Simulation summary

4H-SiC [P6_3mc], As-on-Si substitution complexed with a C-site vacancy, 4H polytype, charge 0, spin 1/2, on the hexagonal site of Si and the quasi-cubic site of C, about Cs symmetry, nucleus: Si with 4 C at 1.88 to 1.90 Å, 3.06 Å from the atom with the most spin, mean of 2 alike | DD-PBE0 on HSE06 geometries (remark: the isotropic part lacks core polarization) | ²⁹Si isotropic hyperfine coupling constant -28.1 MHz | anisotropic part b of the silicon-29 hyperfine interaction (where A∥ = a + 2b) -2.85 MHz
Al2PtHf6 [P-62m], r2SCAN-relaxed structure | PBEsol + Boltzmann transport with a constant mean free path (remark: not checked against measurements) | transverse ordinary magnetoresistance Δρ/ρ_0 (three-axis mean, B × mean free path = 100 T·nm) 1.4 % | transverse ordinary magnetoresistance Δρ/ρ_0 (three-axis mean, B × mean free path = 1000 T·nm) 32 % | orbital Δρ_∥/ρ_0 averaged over three axes at Bℓ = 100 T·nm 0.85 % | orbital Δρ_∥/ρ_0 averaged over three axes at Bℓ = 1000 T·nm 17 %